First-principles data

With r2SCAN+U, we obtain for NiMnF6 in Pn-3 a formation energy per atom of -2.45 eV/atom.
With DFT (PBE), we obtain for diopside (CaMgSi2O6) a total magnetic moment per atom of 0.00 Bohr magnetons per atom.
Calculations on BeZnSi2As4 in I-42m with DFT (r2SCAN) yield a total magnetic moment per atom of 0.00 Bohr magnetons per atom.
With DFT (PBE), we obtain for RhPS in P213 a cell volume per atom of 15.3 A^3/atom.